DFT results

| Formula | Space group | Functional | Result |
|---|---|---|---|
| Mo2Ti2CN3 | Pmm2 | DFT (PBE) | ρ_calc 7.117 g/cm3; average nearest-neighbor distance 2.117 Å; lattice constant a 3.024 Å; lattice constant b 4.302 Å; lattice parameter c 6.128 Å; mean distance between the molybdenum site and the 6 closest atoms 2.179 Å |
| AlPbO2 | P63/mmc | DFT (PBE) | ρ_calc 5.615 g/cm3; average nearest-neighbor distance 1.927 Å; lattice constant a 3.872 Å; lattice parameter c 12.13 Å; mean distance between the aluminum site and the 2 closest atoms 1.703 Å |
| GaScAl2O6 | Imm2 | DFT (PBEsol) | ρ_calc 4.703 g/cm3; average nearest-neighbor distance 1.880 Å; lattice constant a 5.174 Å; lattice constant b 7.429 Å; lattice parameter c 4.862 Å; mean distance between the gallium site and the 5 closest atoms 1.995 Å |
| Pb6Se3TeS2 | P2 | r2SCAN meta-GGA | ρ_calc 7.791 g/cm3; average nearest-neighbor distance 2.975 Å; lattice constant a 7.557 Å; lattice constant b 4.415 Å; lattice parameter c 10.68 Å; lattice angle β of the conventional cell 90.16 deg |